Computed values

r2SCAN+rVV10 predicts that a Mo atom (in Cl4Mo; bonded to 4 Cl, and to 3 Rh of the surface) of the adsorbed product of the step MoCl5 → MoCl4* + Cl* on bare Rh(111) slab (surface concentration Γ = 1.01 nm⁻²) (remark: the product may have lower forms) has a shortest bond length Mo-Cl of 2.39 Å, a longest bond length Mo-Cl of 2.49 Å, a shortest bond length Mo-Rh (to the surface) of 2.30 Å, a longest bond length Mo-Rh (to the surface) of 2.80 Å and a height above the adsorbate-free surface's top heavy atom of 2.0 Å.

r2SCAN+rVV10 gives a Mo atom (bonded to 5 Cl, and to 2 W of the surface) of intact adsorbed MoCl5 on bare W(110) (coverage 0.88 per nm²) (remark: may be in another magnetic state; at best metastable, as a reacted form is lower) a shortest bond length Mo-Cl of 2.39 Å, a longest bond length Mo-Cl of 2.59 Å, a bond length Mo-W (to the surface) of 2.63 Å and a height above the adsorbate-free surface's top heavy atom of 2.2 Å.

r2SCAN+rVV10 predicts that a Mo atom (bonded to 5 Cl, and to Ni of the surface) of intact adsorbed MoCl5 on pristine NiAl(110) (surface concentration Γ = 1.08 nm⁻²) (remark: may be in another magnetic state) has a shortest bond length Mo-Cl of 2.34 Å, a longest bond length Mo-Cl of 2.49 Å, a bond length Mo-Ni (to the surface) of 2.61 Å and a height above the adsorbate-free surface's top heavy atom of 2.4 Å.

r2SCAN+rVV10 gives a Mo atom (in Cl3Mo; bonded to 3 Cl, and to 4 Si and 3 Co of the surface) of reacted MoCl5 (split into Cl3Mo (on Co and Si), Cl (on Co and Si) and Cl (on Si)) on clean Si-Co-Si trilayer-terminated CoSi₂(111) (surface concentration Γ = 0.91 nm⁻²) (remark: other products may be lower) a shortest bond length Mo-Cl of 2.60 Å, a longest bond length Mo-Cl of 2.70 Å, a shortest bond length Mo-Si (to the surface) of 2.40 Å, a longest bond length Mo-Si (to the surface) of 2.48 Å, a shortest bond length Mo-Co (to the surface) of 2.57 Å and a longest bond length Mo-Co (to the surface) of 2.60 Å.